Simulation summary

Q: What does rev-vdW-DF2 give for GeCl4 adsorbed on bare Rh(111) (coverage 1.01 per nm², reacted: split into Ge (on Rh) and 4 × Cl (on Rh), 4 Ge-Cl bonds opened)?
A: The minimum Ge-Rh distance between adsorbate Ge and surface Rh is 2.38 Å.